HSE run on Si, erbium substitutional, q = -1, Er displaced from the lattice site after relaxation (remark: from a small supercell, whose images affect the defect strongly; rough, as an atom is too loosely held to be harmonic) finished: spring constant for stretching between erbium and each of the 3 closest silicon atoms adjacent to it or to its initial position = 6.2 eV/Å², longitudinal spring constant between erbium and its 4th nearest silicon atom among the neighbors of its relaxed and initial positions = 4.6 eV/Å²